DFT results

Calculations on N_O with an additional H near the a-SiO2/a-InGaZnO4 interface, model 2 (within non-crystalline InGaZnO4, 6.4 Å from interface no. 1) with HSE06 (remark: one site in one model; the glass itself may hold the carrier; includes a wider rearrangement of the stack; an unsure charge correction; its depth differs with its charge; this method missed its lab check) yield a (+6/+5) charge transition level above the a-InGaZnO4 VBM of 0.84 eV.

Calculations on molybdenum on the aluminum site near the interface of a-Al2O3 on a-InGaZnO4 (0.6 Å from interface 2 in a-Al2O3, coordinated by 4 O) with r2SCAN (remark: one site in one model; one charge is only metastable; includes a wider rearrangement of the stack; not converged with the cell's size; the same calculation in HSE06 missed its lab check) yield a (+2/+1) charge transition level above the a-InGaZnO4 VBM of 2.20 eV.